1. clean RuAl(110) surface, surface Al atom (bonded to 6 Ru and 3 Al, and to 2 C and Cr of the adsorbate; 0.1 Å below the adsorbate-free surface's top heavy atom; one of 2 alike) beside intact adsorbed Cr(CO)6, at a coverage of 1.00/nm²: r2SCAN ΔSCF on r2SCAN+rVV10 geometries (remark: its lab check passed, but had no case like this; at best metastable, as a reacted form is lower) Al 2p3/2 binding energy shift relative to the substrate peak 0.72 eV, initial-state term of ΔE$_{B}$(Al 2p3/2) relative to the substrate line 0.70 eV, Al 2p3/2 XPS shift due to final-state effects, measured from the substrate's own peak 0.02 eV
2. bare NiAl(110), surface Al atom (bonded to 6 Ni and 3 Al, and to F and S of the adsorbate; 0.1 Å above the adsorbate-free surface's top heavy atom) beside reacted SF4 (split into S (on Al and Ni), 2 × F (on Al and Ni) and 2 × F (on Al)), coverage 1.08 per nm²: r2SCAN ΔSCF on r2SCAN+rVV10 geometries (remark: its lab check passed, but had no case like this; other products may be lower) Al 2p3/2 binding energy shift relative to the substrate peak 0.89 eV, initial-state term of ΔE$_{B}$(Al 2p3/2) relative to the substrate line 0.67 eV, Al 2p3/2 XPS shift due to final-state effects, measured from the substrate's own peak 0.22 eV
3. bare α-Al2O3(0001), surface Al atom (bonded to 3 O, and to Cl of the adsorbate; 0.3 Å above the adsorbate-free surface's top heavy atom) beside intact adsorbed MoOCl4, coverage 0.73 per nm²: PBEsol ΔSCF on r2SCAN+rVV10 geometries (remark: its lab check passed, but had no case like this; partly dissociated, with a bond stretched by over 18%; a bond of the surface opens) Al 2p3/2 binding energy shift relative to the substrate peak 0.12 eV
4. bare AlN(10-10), surface Al atom (bonded to 3 N, and to F of the adsorbate; 0.1 Å below the adsorbate-free surface's top heavy atom) beside intact adsorbed SF6, coverage 1.08 per nm²: PBEsol ΔSCF on r2SCAN+rVV10 geometries (remark: its lab check passed, but had no case like this; at best metastable, as a reacted form is lower) Al 2p3/2 binding energy shift relative to the substrate peak 0.85 eV
5. β-Si$_{3}$N$_{4}$(0001) surface with 6.0 NH$_{2}$ and 6.0 NH groups per nm², Al atom (in C3H9AlNO; bonded to O and N, and to 3 N of the surface) of the adsorbed product of the step N-AlMe(OiPr)* + NH3 → N-Al(NH2)(OiPr)* + CH4 (earlier: AlMe2(OiPr) monomer binds at N-H and loses Me as CH4), at a coverage of 0.67/nm²: r2SCAN ΔSCF on r2SCAN+rVV10 geometries (remark: not checked against measurements; the product may have lower forms) Al 2p3/2 BE shift from Al coordinated to O and 2 C in dimethylaluminum isopropoxide (DMAI) vapor -1.96 eV, initial-state part of the Al 2p3/2 shift (relative to Al bonded to O and 2 C in gaseous AlMe2(OiPr)) -0.64 eV, final-state (screening) part of the Al 2p3/2 shift (relative to Al bonded to O and 2 C in gaseous AlMe2(OiPr)) -1.32 eV
6. α-cristobalite SiO2(101) with 4.9 F per nm², Al atom (bonded to 3 Cl, and to F of the surface) of intact adsorbed AlCl3, coverage 0.61 per nm²: r2SCAN ΔSCF on r2SCAN+rVV10 geometries (remark: not checked against measurements) Al 2p3/2 XPS peak shift in binding energy, referenced to Al with 3 bonded Cl neighbours in AlCl$_{3}$ vapour -1.08 eV, initial-state contribution to the Al 2p3/2 core-level shift relative to Al bonded to 3 Cl in gas-phase AlCl$_{3}$ -0.45 eV, final-state term of ΔBE(Al 2p3/2) vs. gas-phase AlCl$_{3}$ (reference Al bonded to 3 Cl) -0.63 eV
7. bare C54-phase TiSi$_{2}$(001), Al atom (in C2H6AlCl; bonded to 2 C and Cl, and to 2 Si and 2 Ti of the surface) of reacted AlMe2Cl (inserted into a surface bond), at a coverage of 0.64/nm²: RPBE ΔSCF on r2SCAN+rVV10 geometries (remark: not checked against measurements; the thin slab distorts; the surface is metastable, as it has a lower form; other products may be lower) shift in Al 2p3/2 binding energy from that of Al bonded to 2 C and Cl in gas-phase dimethylaluminum chloride (DMAC), after adding the surface's pre-adsorption work function -3.01 eV